PBEsol + Boltzmann transport with a constant mean free path run on L12 TiIr₃, r²SCAN geometry (remark: the same calculation in r2SCAN missed its lab check) finished: ordinary weak-field Hall coefficient at 295 K (negative if electron-like) = 1.60 ×10⁻¹⁰ m³/C
PBEsol on r²SCAN geometries run on cubic Ir (Fm3̄m, No. 225), vacancy-mediated migration of Ru, replacing iridium, with an iridium-site vacancy as its partner (remark: not checked against measurements) finished: migration barrier (in all three dimensions) = 2.92 eV, top of the highest hop in which the guest moves (above the lowest guest-vacancy pair) = 2.92 eV, solute-vacancy binding energy (positive if they attract) = -0.05 eV
GGA-PBEsol run on antimony substituting for silicon at the Σ3 (112)[11̄0] symmetric tilt grain boundary in fluorite CoSi₂, one solute per 1.04 nm² of boundary area (remark: not checked against measurements; the fracture surfaces are metastable) finished: Rice-Wang change in the work of separation per solute atom (negative if embrittling) (solute left where the cleavage finds it) = -1.38 eV
r2SCAN meta-GGA run on amorphous In-Ga-Zn oxide (In:Ga:Zn = 1:1:2), O atom (bonded to 2 In and 2 Zn; 2.92 Å from the defect) at interstitial H (charge -1; as a hydroxyl; nearest metals Zn at 2.4 Å, Zn at 2.4 Å, Zn at 2.5 Å, Ga at 2.8 Å and In at 3.0 Å) (remark: not checked against measurements; a learned potential made the glass; it may ionize in a larger cell; metals trap two of the electrons, and in HSE06 such forms are almost never as stable as charge +1; without the cell's charged background, about 0.2 eV higher per unit of positive charge; with the core hole its sign may differ) finished: initial-state O 1s binding-energy shift (relative to its element's mean in the defect-free film) = 0.04 eV, initial-state O 1s binding-energy shift (relative to the same atom without the defect) = -0.25 eV
r2SCAN meta-GGA run on monoclinic HfO₂, defect pair of O-site N and Hf-site Sr, charge state +3, 3-fold coordinated O site, C1 symmetry finished: mean distance from N to 2 O neighbours (for the defect's N) = 1.268 Å, net spin moment = 0 μB
PBEsol on HSE06 geometries run on β-Si₃N₄, defect pair of a Si antisite on the N site and a vacant N site, charge +1, spin 1/2, on the N site with 3 Si at a mean 1.73 Å and the N site with 3 Si at a mean 1.74 Å, about C1 symmetry, nucleus: Si with 3 N at 1.73 Å, with the most spin finished: net spin on the atom (in its Voronoi cell) = 0.262 electrons
r²SCAN+SOC + Boltzmann transport with a constant mean free path run on YCoIn5 (P4/mmm), r2SCAN structure (remark: the same calculation in r2SCAN missed its lab check) finished: apparent carrier density from the size of the mean Hall coefficient at 295 K = 5.27 ×10²² cm⁻³, Hall mobility at 295 K per nm of mean free path = 0.606 cm²/(V s)
r²SCAN+rVV10 run on polar orthorhombic (Pca21) Hf₀.₅Zr₀.₅O₂ with Al on 6.25% of the cation sites and compensating vacancies on 1.56% of the O sites, epitaxially strained to the (111) plane of the polar phase at +1% biaxial strain, in its own lowest-energy orientation, single Hf₁₅Zr₁₅Al₂O₆₃ SQS finished: effective coordination number of O = 3.3, mean bond length of O = 2.117 Å